Calculated properties

Task: estimate the r²SCAN ΔSCF on r²SCAN+rVV10 geometries result for a surface Co atom (bonded to 9 Co, and to Cl and Mo of the adsorbate; 0.1 Å above the adsorbate-free surface's top heavy atom) beside reacted MoO2Cl2 (split into ClMoO2 (on Co) and Cl (on Co)) on adsorbate-free Co (0001) facet (coverage 1.19 per nm²) (remark: its lab check passed, but had no case like this; its calibration, in a metal, may not carry over; other products may be lower; about the mean of a spin-split line).
Answer: cobalt 2p3/2 electron binding energy below the Fermi level after calibration against a single experimental peak 778.29 eV